Computed values

## Cr2Si2Te5S, sheet
rSCAN results
remark: doubtful: it includes the strain energy of another functional's geometry
E_mix (reference: CrSiTe₃ and CrSiS₃ sheets of the same type): 17.52 meV atom⁻¹